BaHg3 (P63/mmc) by DFT-r2SCAN → ρ_el-ph (T = 300 K, lowest-resistivity direction) 47.23 μΩ-cm
CaZn2 (#74) by DFT-r2SCAN → ρ_el-ph (T = 300 K, lowest-resistivity direction) 18.04 μΩ-cm
InP3 (#166) by DFT-r2SCAN → ρ_el-ph (T = 300 K, lowest-resistivity direction) 71.06 μΩ-cm, resistivity anisotropy ρ_max/ρ_min 1.16, phonon-limited resistivity at 77 K from the Ziman formula (r2SCAN) 11.47 μΩ-cm, r2SCAN relative temperature coefficient of the electron-phonon resistivity, d(ln ρ)/dT, at 300 K 0.379 % per K, electron transport lifetime τ_tr at 300 K (Drude model, r2SCAN) 21.2 fs, plasma energy ħω_p (r2SCAN) 1.71 eV
RbZn2Sb2 (I4/mmm) by DFT-r2SCAN → ρ_el-ph (T = 300 K, lowest-resistivity direction) 23.77 μΩ-cm, resistivity anisotropy ρ_max/ρ_min 100.34, phonon-limited resistivity at 77 K from the Ziman formula (r2SCAN) 8.07 μΩ-cm, r2SCAN relative temperature coefficient of the electron-phonon resistivity, d(ln ρ)/dT, at 300 K 0.34 % per K, electron transport lifetime τ_tr at 300 K (Drude model, r2SCAN) 8.3 fs, plasma energy ħω_p (r2SCAN) 4.07 eV
Sc2SnC (#194) by DFT-PBEsol → ρ_el-ph (T = 300 K, lowest-resistivity direction) 18.17 μΩ-cm, resistivity anisotropy ρ_max/ρ_min 10.48, Ziman resistivity ρ_e-ph at T = 77 K 4.70 μΩ-cm, temperature coefficient of the phonon-limited resistivity at 300 K 0.37 % per K, electron mean free time in the Drude model at 300 K 8.7 fs, plasma frequency (PBEsol) 4.64 eV
Ni3Pd3Si2P (#189) by DFT-PBEsol → ρ_el-ph (T = 300 K, lowest-resistivity direction) 10.08 μΩ-cm, resistivity anisotropy ρ_max/ρ_min 1.79, Ziman resistivity ρ_e-ph at T = 77 K 1.97 μΩ-cm, temperature coefficient of the phonon-limited resistivity at 300 K 0.36 % per K, electron mean free time in the Drude model at 300 K 27.2 fs, plasma frequency (PBEsol) 3.90 eV
CaMgCd2 (#225) by DFT-PBEsol → ρ_el-ph (T = 300 K, lowest-resistivity direction) 14.82 μΩ-cm, resistivity anisotropy ρ_max/ρ_min 1.00, Ziman resistivity ρ_e-ph at T = 77 K 3.06 μΩ-cm, temperature coefficient of the phonon-limited resistivity at 300 K 0.35 % per K, electron mean free time in the Drude model at 300 K 8.8 fs, plasma frequency (PBEsol) 6.12 eV
KGaAl (#129) by DFT-PBEsol → ρ_el-ph (T = 300 K, lowest-resistivity direction) 33.96 μΩ-cm, resistivity anisotropy ρ_max/ρ_min 6.82, Ziman resistivity ρ_e-ph at T = 77 K 9.67 μΩ-cm, temperature coefficient of the phonon-limited resistivity at 300 K 0.35 % per K, electron mean free time in the Drude model at 300 K 5.5 fs, plasma frequency (PBEsol) 4.34 eV
TaPt2 (#71) by DFT-PBEsol → ρ_el-ph (T = 300 K, lowest-resistivity direction) 7.09 μΩ-cm, resistivity anisotropy ρ_max/ρ_min 5.03, 300 K nanowire resistivity for a square cross section 8 nm on a side 11.8 μΩ-cm
KC3 (#164) by DFT-PBEsol → ρ_el-ph (T = 300 K, lowest-resistivity direction) 7.32 μΩ-cm, resistivity anisotropy ρ_max/ρ_min 37.77, 300 K nanowire resistivity for a square cross section 8 nm on a side 16.6 μΩ-cm
LaAlSiH (#156) by DFT-PBEsol → ρ_el-ph (T = 300 K, lowest-resistivity direction) 24.51 μΩ-cm, resistivity anisotropy ρ_max/ρ_min 1.12, Ziman resistivity ρ_e-ph at T = 77 K 4.04 μΩ-cm, temperature coefficient of the phonon-limited resistivity at 300 K 0.388 % per K, electron mean free time in the Drude model at 300 K 8.3 fs, plasma frequency (PBEsol) 4.72 eV
Li3PtH3 (#123) by DFT-PBEsol → ρ_el-ph (T = 300 K, lowest-resistivity direction) 7.05 μΩ-cm, resistivity anisotropy ρ_max/ρ_min 24.63, Ziman resistivity ρ_e-ph at T = 77 K 1.28 μΩ-cm, temperature coefficient of the phonon-limited resistivity at 300 K 0.487 % per K, electron mean free time in the Drude model at 300 K 37.2 fs, plasma frequency (PBEsol) 3.56 eV
LuZrSb (#129) by DFT-PBEsol → ρ_el-ph (T = 300 K, lowest-resistivity direction) 33.95 μΩ-cm, resistivity anisotropy ρ_max/ρ_min 3.06, 300 K nanowire resistivity for a square cross section 8 nm on a side 47.3 μΩ-cm
Sc2InTi2N3 (P3m1) by DFT-PBEsol → ρ_el-ph (T = 300 K, lowest-resistivity direction) 46.56 μΩ-cm, resistivity anisotropy ρ_max/ρ_min 3.73, Ziman resistivity ρ_e-ph at T = 77 K 2.88 μΩ-cm, temperature coefficient of the phonon-limited resistivity at 300 K 0.48 % per K, electron mean free time in the Drude model at 300 K 10.8 fs, plasma frequency (PBEsol) 2.71 eV
LuRh3 (#221) by DFT-PBEsol → ρ_el-ph (T = 300 K, lowest-resistivity direction) 15.71 μΩ-cm, resistivity anisotropy ρ_max/ρ_min 1.00, Ziman resistivity ρ_e-ph at T = 77 K 2.69 μΩ-cm, temperature coefficient of the phonon-limited resistivity at 300 K 0.35 % per K, electron mean free time in the Drude model at 300 K 9.2 fs, plasma frequency (PBEsol) 5.83 eV
CaPtCd (#189) by DFT-PBEsol → ρ_el-ph (T = 300 K, lowest-resistivity direction) 9.71 μΩ-cm, resistivity anisotropy ρ_max/ρ_min 1.35, Ziman resistivity ρ_e-ph at T = 77 K 2.08 μΩ-cm, temperature coefficient of the phonon-limited resistivity at 300 K 0.348 % per K, electron mean free time in the Drude model at 300 K 23.2 fs, plasma frequency (PBEsol) 4.45 eV
AlB2-type YB2 by DFT-PBEsol → ρ_el-ph (T = 300 K, lowest-resistivity direction) 12.05 μΩ-cm, resistivity anisotropy ρ_max/ρ_min 1.21, 300 K nanowire resistivity for a square cross section 8 nm on a side 23.6 μΩ-cm
Y2Pt3Ga (R-3m) by DFT-PBEsol → ρ_el-ph (T = 300 K, lowest-resistivity direction) 9.93 μΩ-cm, resistivity anisotropy ρ_max/ρ_min 3.28, Ziman resistivity ρ_e-ph at T = 77 K 3.47 μΩ-cm, temperature coefficient of the phonon-limited resistivity at 300 K 0.35 % per K, electron mean free time in the Drude model at 300 K 10.7 fs, plasma frequency (PBEsol) 4.98 eV
Rb2Au2Cd (Immm) by DFT-PBEsol → ρ_el-ph (T = 300 K, lowest-resistivity direction) 10.21 μΩ-cm, resistivity anisotropy ρ_max/ρ_min 4.61, Ziman resistivity ρ_e-ph at T = 77 K 3.53 μΩ-cm, temperature coefficient of the phonon-limited resistivity at 300 K 0.34 % per K, electron mean free time in the Drude model at 300 K 14.1 fs, plasma frequency (PBEsol) 4.78 eV
SrCaNi2P2 (#194) by DFT-PBEsol → ρ_el-ph (T = 300 K, lowest-resistivity direction) 11.91 μΩ-cm, resistivity anisotropy ρ_max/ρ_min 65.81, Ziman resistivity ρ_e-ph at T = 77 K 2.27 μΩ-cm, temperature coefficient of the phonon-limited resistivity at 300 K 0.38 % per K, electron mean free time in the Drude model at 300 K 13.1 fs, plasma frequency (PBEsol) 4.59 eV
LaRuSi (P4/nmm) by DFT-r2SCAN → ρ_el-ph (T = 300 K, lowest-resistivity direction) 44.62 μΩ-cm
ZrSnTe (#129) by DFT-PBEsol → ρ_el-ph (T = 300 K, lowest-resistivity direction) 21.23 μΩ-cm, resistivity anisotropy ρ_max/ρ_min 7.55, Ziman resistivity ρ_e-ph at T = 77 K 4.84 μΩ-cm, temperature coefficient of the phonon-limited resistivity at 300 K 0.36 % per K, electron mean free time in the Drude model at 300 K 29.0 fs, plasma frequency (PBEsol) 2.38 eV
Pt3CdGa2 (#191) by DFT-r2SCAN → ρ_el-ph (T = 300 K, lowest-resistivity direction) 4.67 μΩ-cm, resistivity anisotropy ρ_max/ρ_min 5.56, phonon-limited resistivity at 77 K from the Ziman formula (r2SCAN) 2.12 μΩ-cm, r2SCAN relative temperature coefficient of the electron-phonon resistivity, d(ln ρ)/dT, at 300 K 0.35 % per K, electron transport lifetime τ_tr at 300 K (Drude model, r2SCAN) 13.4 fs, plasma energy ħω_p (r2SCAN) 5.94 eV
YCo2B2 (#139) by DFT-PBEsol → ρ_el-ph (T = 300 K, lowest-resistivity direction) 8.10 μΩ-cm, resistivity anisotropy ρ_max/ρ_min 1.76, 300 K nanowire resistivity for a square cross section 8 nm on a side 18.3 μΩ-cm